We ran binary-encounter-Bethe (BEB) theory on G0W0 levels//ωB97X-D3(BJ) on gaseous HfCl(OH) (name: chloro(hydroxo)hafnium) (remark: not checked against measurements; the spin-orbit correction may lower a closed shell slightly too much) and found that its maximum of the total ionization cross section σ$_{ion}$(E) for electron collisions is 11.0 Å² and its electron energy at the peak of the ionisation cross section is 64 eV.